{"compound": "Ni3Si2", "space_group": "Cmcm", "system": "Mg interstitial", "method": "DFT-r2SCAN", "E_b of one added Mg atom [eV]": -1.11, "voltage for inserting one magnesium atom [V]": -0.55, "excess volume of the cell with one added Mg atom over the pristine cell [Å³]": 11.8, "change in total magnetic moment of the cell on adding one Mg atom [μ_B]": 0.00}
{"compound": "Ga4SnSb2Te", "space_group": "I-42m", "system": "Mg interstitial", "method": "r²SCAN+rVV10", "remark": "with one Ga atom pushed out of its site, with the framework broken", "E_b of one added Mg atom [eV]": -0.99}
{"compound": "CaLu2O4", "space_group": "Pnma", "system": "interstitial Mg", "method": "DFT-r2SCAN", "E_b of one added Mg atom [eV]": -4.96, "voltage for inserting one magnesium atom [V]": -2.48, "excess volume of the cell with one added Mg atom over the pristine cell [Å³]": 11.0, "change in total magnetic moment of the cell on adding one Mg atom [μ_B]": 2}
{"compound": "ordered Hg0.2Cd0.8Te", "space_group": "R3m", "system": "Mg interstitial", "method": "r²SCAN+rVV10", "remark": "with one Hg atom pushed out of its site, with the framework broken", "E_b of one added Mg atom [eV]": 0.37}
{"compound": "Ba2Hf3O8", "space_group": "C2/m", "system": "Mg interstitial", "method": "DFT-r2SCAN", "remark": "may include the filling of a band", "E_b of one added Mg atom [eV]": -2.83, "voltage for inserting one magnesium atom [V]": -1.42}
{"compound": "Pd7In", "space_group": "I4/mmm", "system": "Mg interstitial", "method": "DFT-r2SCAN", "remark": "with the framework broken", "E_b of one added Mg atom [eV]": -1.35}
{"compound": "c-trizirconium tetranitride", "space_group": "I-43d", "system": "Mg interstitial", "method": "DFT-r2SCAN", "remark": "may include the filling of a band", "E_b of one added Mg atom [eV]": -6.59, "voltage for inserting one magnesium atom [V]": -3.30}
{"compound": "Ni6SiB2", "space_group": "Immm", "system": "Mg interstitial", "method": "DFT-r2SCAN", "remark": "with the framework broken", "E_b of one added Mg atom [eV]": -3.21}